First-principles data

Ga3InAs4 (P-43m) was studied in PET-OMAD-S (machine-learned potential), where its formation enthalpy equals -0.27 eV atom⁻¹. Within DFT-LDA, CoNi4Si10 (R-3m) is found to have a formation enthalpy of -0.50 eV atom⁻¹. Within DFT (PBE), ScAgO3 (P6_3cm) is found to have a formation enthalpy of -1.67 eV atom⁻¹. Within DFT (PBEsol), Fe2Pt3Ni3 (P4mm) is found to have a formation enthalpy of -0.12 eV atom⁻¹. gamma-MoC (P-6m2) was studied in DFT-LDA, where its formation enthalpy equals -0.23 eV atom⁻¹. In experiments on it, the formation enthalpy is -8.4 kJ/mol, or -0.0435 eV/atom (simple hexagonal, 298 K). MgCdZnO3 (Cmc2_1) was studied in WC (remark: doubtful: it includes the strain energy of another functional's geometry), where its formation enthalpy equals -1.78 eV atom⁻¹. In3P2As (Cm) was studied in MACE-MPA-0 (machine-learned potential), where its formation enthalpy equals -0.24 eV atom⁻¹. Within PBE+U, Na5Mn4FeO10 (R-3m) is found to have a formation enthalpy of -1.91 eV atom⁻¹. H2CdO2 (P3m1) was studied in PBE+D3(BJ), where its formation enthalpy equals -0.89 eV atom⁻¹. In the lab, H2CdO2 (phase not stated) shows a formation enthalpy of -560.66 kJ/mol (298 K, fresh precipitate). Within DFT (PBE), MgGaSe2I (P2/m) is found to have a formation enthalpy of -0.59 eV atom⁻¹. Sr2OI2 (Cmmm) was studied in SCAN (remark: doubtful: it includes the strain energy of another functional's geometry), where its formation enthalpy equals -2.27 eV atom⁻¹. Within vdW-DF-cx, NbWSe2Te2 (P3m1) (remark: doubtful: it includes the strain energy of another functional's geometry) is found to have a formation enthalpy of -0.42 eV atom⁻¹. Within DFT (PBE), Lu2Ge2O5 (P-3m1) (remark: doubtful: it includes the strain energy of another functional's geometry) is found to have a formation enthalpy of -2.10 eV atom⁻¹. K6CSe (R-3m) was studied in DFT (PBEsol), where its formation enthalpy equals 0.25 eV atom⁻¹. Within PET-OMat-S (machine-learned potential), PbCdS2 (R3m) is found to have a formation enthalpy of -0.48 eV atom⁻¹. Li3SbO4 (Pmn21) was studied in r2SCAN meta-GGA (remark: doubtful: it includes the strain energy of another functional's geometry), where its formation enthalpy equals -2.01 eV atom⁻¹.